* Ir$_5$Al$_6$ (C2/m, No. 12), substitutional Cd impurity at the Al site (12-fold site), 1 of 18 replaced: GGA-PBEsol DOS within ~0.4 eV of E$_F$ 0.262 states/eV per atom
* TiPtAl5 (P4/mmm), neutral Al vacancy (12-fold site), 28-atom cell: DFT-LDA DOS within ~0.4 eV of E$_F$ 0.458 states/eV per atom
* SrAu4Zn6 (P-6m2), neutral Zn-on-Au antisite (8-fold site), 33-atom cell: vdW-DF-cx DOS within ~0.4 eV of E$_F$ 0.364 states/eV per atom
* Fe5Ga3 (Cmmm), neutral Fe vacancy (site 1 of 3), 32-atom cell: r²SCAN DOS within ~0.4 eV of E$_F$ 0.496 states/eV per atom, spin polarisation in the vicinity of the Fermi level -34.22 %, total magnetic moment per cell 49.09 μB, maximum spin magnetic moment on a single atom 2.811 μB
* Ca$_2$CuO$_3$ (Immm, No. 71), substitutional Li impurity at the Cu site, 1 of 5 replaced: r²SCAN DOS within ~0.4 eV of E$_F$ 0.115 states/eV per atom
* fluorite-type CoSi$_2$, substitutional Ga impurity at the Co site, 1 of 8 replaced: r²SCAN DOS within ~0.4 eV of E$_F$ 0.215 states/eV per atom
* Ag$_8$Ga$_2$Sb (C2/m, No. 12): HSE (remark: doubtful: the k-mesh, or the interpolation on it, may be too coarse) DOS within ~0.4 eV of E$_F$ 0.264 states/eV per atom
* SrCo2Ga3 (Cmcm), Ni substituting for Co, 1 in 8: HSE DOS within ~0.4 eV of E$_F$ 0.410 states/eV per atom
* YbMgGe (Pnma, No. 62), neutral Mg-on-Ge antisite, 24-atom simulation cell: HSEsol DOS within ~0.4 eV of E$_F$ 0.262 states/eV per atom
* Sc$_5$Cu$_2$ (C2/c, No. 15), neutral interstitial He, 28-atom simulation cell: GGA-PBEsol DOS within ~0.4 eV of E$_F$ 0.987 states/eV per atom
* Zr$_3$Co$_2$In$_3$ (P31m, No. 157), neutral interstitial N, 24-atom simulation cell: r2SCAN+rVV10+SOC DOS within ~0.4 eV of E$_F$ 0.530 states/eV per atom
* YCu2Al3 (P6/mmm), Hf substituting for Y, 1 in 6: HSE DOS within ~0.4 eV of E$_F$ 0.230 states/eV per atom